DFT results

crystal & symmetry & case & functional & remark & formation energy from the elements [eV/atom] & observed \\
\hline
TiSi2O6 & C222 & - & r2SCAN & - & -3.1 & - \\
vacancy-ordered double perovskite potassium hexabromoplatinate(IV) & Fm3̄m, No. 225 & - & PBE & - & -1.1 & formation enthalpy = -1021.3 kJ/mol (298 K) \\
hexagonal B₂NSb & P6̄m2, No. 187 & - & LDA & - & 1.5 & - \\
rhombohedral GaBi₂ScO₆ & R3, No. 146 & - & LAK & doubtful: it includes the strain energy of another functional's geometry & -2.2 & - \\
orthorhombic Ni₃Co₃Fe₂ & Pmmm, No. 47 & - & PET-OMat-S (machine-learned potential) & - & 0.0 & - \\
tetragonal Cu₂AgWTi & I4mm, No. 107 & - & LDA & doubtful: it includes the strain energy of another functional's geometry & 0.2 & - \\
orthorhombic Ti₂SiGe & Pmmm, No. 47 & - & PBEsol & - & -0.6 & - \\
TiGe & R-3m & - & r2SCAN & - & -0.3 & - \\
tetragonal BiCdBaF & P4/nmm, No. 129 & - & PBE & - & -1.7 & - \\
NbCo2Al & P4/mmm & - & r2SCAN & doubtful: it includes the strain energy of another functional's geometry & -0.3 & - \\
BaCaTi2O6 & P4/mmm & - & PBE & doubtful: it includes the strain energy of another functional's geometry & -3.1 & - \\
hexagonal TaMoN₂ & P6̄m2, No. 187 & - & SCAN & doubtful: it includes the strain energy of another functional's geometry & -0.6 & - \\
tetragonal Hf₂CaSrO₆ & I4̄2m, No. 121 & - & PBEsol & - & -3.5 & - \\
orthorhombic WVTi₂Si₈ & C222, No. 21 & - & PBE & - & -0.5 & - \\
orthorhombic TiP₂S₆ & Fdd2, No. 43 & - & PBEsol & - & -0.6 & - \\
rhombohedral Al₃GaO₆ & R32, No. 155 & - & MACE-MPA-0+D3(BJ) (machine-learned potential) & - & -3.0 & - \\
ZrC & P63/mmc & started as NiAs type & rSCAN & - & -0.5 & ZrC (Fm-3m): formation enthalpy = -45 kcal/mol, or -0.976 eV/atom (298 K) \\
trigonal NbSnS₂Se₂ & P3m1, No. 156 & - & rev-vdW-DF2 & - & -0.5 & - \\
orthorhombic VLa₃SrO₈ & Cmcm, No. 63 & - & PBE+U & - & -3.5 & - \\
Sr2AgInO4 & P4/mmm & - & AM05 & - & -1.8 & - \\
trigonal W₂S₃Te & P3m1, No. 156 & - & PBE & doubtful: it includes the strain energy of another functional's geometry & -0.6 & - \\
rhombohedral LiCsClI & R3m, No. 160 & - & PBE & - & -1.6 & - \\
rhombohedral CdCoO₃ & R3̄, No. 148 & - & PBE & - & -1.0 & - \\
cubic Fe₂Mo₃B & P4₁32, No. 213 & - & PBE & - & 0.1 & - \\
trigonal PtFe₂MnGe₂ & P3m1, No. 156 & - & r2SCAN+rVV10 & doubtful: it includes the strain energy of another functional's geometry & -0.1 & - \\
orthorhombic YSc₂N₃ & Immm, No. 71 & - & PBEsol & - & -2.0 & - \\
rhombohedral VTaC₂ & R3̄m, No. 166 & - & PBE & - & -0.5 & - \\
RhCu & Cmmm & - & PBE & - & 0.1 & - \\
monoclinic Ge₂Bi₂Se₅ & Cm, No. 8 & - & r2SCAN & - & -0.3 & - \\
AuFeOSe & Cmme & - & r2SCAN & doubtful: it includes the strain energy of another functional's geometry & -0.4 & - \\
rhombohedral Nb₂LiNaO₆ & R3, No. 146 & - & LDA & - & -3.0 & - \\
monoclinic Ge₄WSnO₈ & P2/m, No. 10 & - & RPBE & doubtful: it includes the strain energy of another functional's geometry & -1.1 & - \\